| compound | symmetry | system | functional | remark | result |
|---|---|---|---|---|---|
| Hf3Zr2CN4 | R3m | - | DFT-PBEsol | - | near-Fermi-level density of states (DOS, window half-width ≈ 0.4 eV) 0.283 states/eV per atom |
| LaYSn2 | Pm | - | DFT-PBEsol | - | near-Fermi-level density of states (DOS, window half-width ≈ 0.4 eV) 0.683 states/eV per atom; Hill-averaged shear modulus GH 33.75 GPa; Hill Young's modulus EH 86.63 GPa; mixing energy relative to LaSn and YSn in the Cmcm structure 22.86 meV/atom; Hill-averaged Poisson ratio 0.283; polycrystalline longitudinal sound velocity 4.085 km s⁻¹ |
| tetragonal Ta3Sn | P4/mmm, #123 | As_Sn defect, 1/8 substitution | DFT-HSE06 | - | near-Fermi-level density of states (DOS, window half-width ≈ 0.4 eV) 0.543 states/eV per atom |
| Ag3Cu2 | I4/mmm | Au substituting for Cu, 1 in 10 | DFT-HSE06 | doubtful | near-Fermi-level density of states (DOS, window half-width ≈ 0.4 eV) 0.199 states/eV per atom |
| VNi2Zn | P4/mmm | neutral C interstitial, 32-atom cell | DFT-HSE06 | - | near-Fermi-level density of states (DOS, window half-width ≈ 0.4 eV) 0.441 states/eV per atom |
| orthorhombic ordered W0.75Mo0.25Si2 | Cmmm, #65 | - | DFT-r2SCAN | - | near-Fermi-level density of states (DOS, window half-width ≈ 0.4 eV) 0.101 states/eV per atom |
| famatinite (Cu3SbS4) | - | - | r²SCAN+rVV10+SOC | - | near-Fermi-level density of states (DOS, window half-width ≈ 0.4 eV) 0.239 states/eV per atom |
| hexagonal Nb3Se4 | P63/m, #176 | P_Se defect (6-fold site), 1/24 substitution | GFN1-xTB (tight binding) | - | near-Fermi-level density of states (DOS, window half-width ≈ 0.4 eV) 0.988 states/eV per atom |
| Sn4S5SeTe2 | Pm | Cl substituting for S (site 5 of 5), 1 in 10 | optPBE-vdW | - | near-Fermi-level density of states (DOS, window half-width ≈ 0.4 eV) 0.282 states/eV per atom |
| monoclinic WAl4 | Cm, #8 | Zr_W defect (11-fold site), 1/9 substitution | optB88-vdW | - | near-Fermi-level density of states (DOS, window half-width ≈ 0.4 eV) 0.310 states/eV per atom |
| rhombohedral Hf2GaN | R-3m, #166 | Zr_Hf defect, 1/14 substitution | DFT-PBEsol | - | near-Fermi-level density of states (DOS, window half-width ≈ 0.4 eV) 0.340 states/eV per atom |
| monoclinic Ag5BiTe6 | C2/m, #12 | neutral Te_Ag defect (site 1 of 3), periodic cell with 36 atoms | r²SCAN+SOC | - | near-Fermi-level density of states (DOS, window half-width ≈ 0.4 eV) 0.494 states/eV per atom |
| tetragonal NbPt3 | I4/mmm, #139 | neutral V_Nb defect, periodic cell with 36 atoms | BEEF-vdW | - | near-Fermi-level density of states (DOS, window half-width ≈ 0.4 eV) 0.655 states/eV per atom |
| trigonal InGa2AsSb2 | P3m1, #156 | Sn_Sb defect (next to 1 Ga and 3 In), 1/8 substitution | revTPSS | - | near-Fermi-level density of states (DOS, window half-width ≈ 0.4 eV) 0.118 states/eV per atom |
| monoclinic Pt6Cu5Al | C2/m, #12 | Zn_Cu defect (site 3 of 3), 1/15 substitution | mBEEF | - | near-Fermi-level density of states (DOS, window half-width ≈ 0.4 eV) 0.559 states/eV per atom |
| tetragonal PdCr2Te4 | I41/amd, #141 | neutral Pd_Te defect, periodic cell with 28 atoms | DFT (LDA) | - | near-Fermi-level density of states (DOS, window half-width ≈ 0.4 eV) 0.698 states/eV per atom; spin polarization around the Fermi energy 24.74 %; M_tot per cell 21.59 μB; maximum local spin moment 2.909 μB |
| HfPd12In3 | P4/mmm | Pt substituting for Pd (site 2 of 5), 1 in 24 | r²SCAN+SOC | - | near-Fermi-level density of states (DOS, window half-width ≈ 0.4 eV) 0.587 states/eV per atom |
| tetragonal LaPdGeN | P4/nmm, #129 | - | DFT-PBEsol | - | near-Fermi-level density of states (DOS, window half-width ≈ 0.4 eV) 0.373 states/eV per atom |
| trigonal LaRhIn | P31m, #157 | neutral V_In defect, periodic cell with 27 atoms | rev-vdW-DF2 | - | near-Fermi-level density of states (DOS, window half-width ≈ 0.4 eV) 0.717 states/eV per atom |
| trigonal Zr10Si7 | P-31m, #162 | W_Zr defect (site 1 of 3), 1/30 substitution | DFT-r2SCAN | - | near-Fermi-level density of states (DOS, window half-width ≈ 0.4 eV) 0.508 states/eV per atom |
| Sr2Au3CuGa4 | C222 | - | DFT-PBEsol | - | near-Fermi-level density of states (DOS, window half-width ≈ 0.4 eV) 0.459 states/eV per atom |
| tetragonal Mg3WPt12 | P4/mmm, #123 | - | r²SCAN+SOC | - | near-Fermi-level density of states (DOS, window half-width ≈ 0.4 eV) 0.662 states/eV per atom |
| orthorhombic TiW2MoAl12 | Pmm2, #25 | neutral O_i defect, periodic cell with 32 atoms | DFT-HSE06 | - | near-Fermi-level density of states (DOS, window half-width ≈ 0.4 eV) 0.212 states/eV per atom |
| triclinic SnGe5 | P1, #1 | neutral V_Ge defect (site 5 of 10), periodic cell with 36 atoms | DFT-PBEsol | - | near-Fermi-level density of states (DOS, window half-width ≈ 0.4 eV) 0.228 states/eV per atom |